GGA-PBEsol gives a neutral S vacancy in a sheet of HfSSe (36-atom cell, from the pure elements) a defect formation enthalpy ΔHf of 3.26 eV. MACE-MPA-0 (machine-learned potential) predicts that a neutral vacant Se site (site 1 of 2) in rhombohedral BiInSe2 (space group R3m) (28-atom cell, from the pure elements) has a defect formation enthalpy ΔHf of 1.73 eV. MACE-MPA-0+D3(BJ) (machine-learned potential) gives a neutral O vacancy (next to 1 Ge) in LaAlGeO5 (space group C2/c) (48-atom cell, from the pure elements) a defect formation enthalpy ΔHf of 4.09 eV. r2SCAN meta-GGA predicts that a neutral vacant Al site (site 5 of 6) in rhombohedral Al6BP7 (space group R3m) (56-atom cell, from the pure elements) has a defect formation enthalpy ΔHf of 5.07 eV.